DFT results

zinc-blende BN, V_N-Si_B pair, spin-1/2 center with charge +1, near-Cs symmetry by r2SCAN on HSE06 geometries -> total boron spin population 0.65 electrons, total nitrogen spin population 0.19 electrons, total silicon spin population 0.16 electrons